InN (space group No. 187) | GFN1-xTB (tight binding) (remark: doubtful: the cell is unstable against strain in DFT) | compression modulus: 107 GPa [measured: InN (wurtzite, P63mc): bulk modulus = 144 GPa (X-ray diffraction)]
NaMgSb (space group No. 129), lattice parameters set to NaMgBi values | PET-MAD-S 1.6 (machine-learned potential) | compression modulus: 23 GPa
Ti$_{2}$Al$_{3}$C$_{4}$ (space group No. 194) | PET-OMAD-S (machine-learned potential) | compression modulus: 198 GPa
Cr3Si (space group Fm-3m) | DFT (PBEsol) | compression modulus: 233 GPa
SiGe (space group No. 53) | MACE-MPA-0 (machine-learned potential) | compression modulus: 79 GPa
HfNbCN (space group No. 123) | PET-OMat-S (machine-learned potential) | compression modulus: 262 GPa
Al$_{3}$NPAs (space group No. 156) | PET-OMAD-S (machine-learned potential) | compression modulus: 91 GPa
GaAl$_{2}$B$_{2}$As$_{5}$ (space group No. 44) | DFT (PBEsol) | compression modulus: 90 GPa